First-principles data

AlRhO3 in C2/m by r²SCAN → formation energy -2.03 eV per atom
SrOs2Be2 in I4/mmm by SCAN → formation energy 0.14 eV per atom
patronite VS₄ by r2SCAN+rVV10 → formation energy -0.66 eV per atom
hexagonal HfTaCP in P6̄m2 by GGA-PBEsol → formation energy -1.05 eV per atom
orthorhombic CuMnPt₂O₆ in Cmmm by r2SCAN+U → formation energy -1.06 eV per atom
SnGeS2 in P21 by r2SCAN+rVV10 → formation energy -0.35 eV per atom
Sn2GeTa4O13 in P1 by GGA-PBEsol → formation energy -2.44 eV per atom
monoclinic MgTe₉ in C2 by r2SCAN+rVV10 → formation energy -0.18 eV per atom
NiAs-type VTe in P6₃/mmc by r2SCANh → formation energy -0.94 eV per atom
chalcopyrite AgGaTe₂ by r2SCAN+rVV10 → formation energy -0.30 eV per atom [expt.: formation enthalpy -140.2 kJ/mol]
trigonal ZnIn₄Se₅ in P3̄m1 by r²SCAN → formation energy -0.69 eV per atom
rhombohedral SrLa₂Si₂S₂ in R3̄m by GGA-PBEsol → formation energy -1.59 eV per atom
orthorhombic La₂Sc₂O₅ in Imma by r²SCAN → formation energy -3.46 eV per atom
Li3(O2)2 in P-6m2 by r²SCAN → formation energy -1.29 eV per atom
Sn17Ge2 in P1, no spin by r²SCAN → formation energy 0.14 eV per atom
monoclinic BiCl₃ in C2/m by r²SCAN → formation energy -1.15 eV per atom [expt.: BiCl3 (phase not stated): formation enthalpy -379.1 kJ/mol (298 K)]
tetragonal Be₂SeS in I4̄2d by HSE → formation energy -1.06 eV per atom
hexagonal Y₂ZrBeB₅ in P6̄m2 by r²SCAN → formation energy -0.58 eV per atom
Ta2ReAu3 in P4/nmm by r²SCAN → formation energy -0.13 eV per atom
monoclinic Ru₂Te₂SeS in P2₁ by optB86b-vdW → formation energy -0.37 eV per atom
monoclinic BiHgSbS₄ in C2/m by r2SCAN+D4 → formation energy -0.35 eV per atom
rhombohedral TiP₂Se₆ in R3 by r2SCAN+rVV10 → formation energy -0.51 eV per atom
hexagonal ScAlO₃ in P6₃/mmc by HSE → formation energy -3.42 eV per atom
monoclinic Pt₂VO₆ in P2/m by r2SCAN+U → formation energy -1.30 eV per atom